Simulation summary

1. TaNbN2 [P-3m1], (10-10) surface, 7.5 Å film: PBEsol mean distance to the nearest neighbour 2.140 Å, distance between the film's outermost nuclei 6.247 Å, shortest distance between two atoms 2.073 Å